We ran ωB97M-V/SMD//B3LYP-D4 with no outer waters on aqueous [MnO3(OH)]⁻ (tetrahedral, doublet) and found that its smallest Mn–O(oxo) WBI is 1.40, its highest Mn–oxo Wiberg bond order is 1.46 and its Mn–OH Wiberg bond index is 0.68.